crystal	space group	theory	DD-r2SCANH minimum direct gap minus fundamental gap [eV]
BaV2O6	No. 21	DD-r2SCANH with spin-orbit coupling	0.07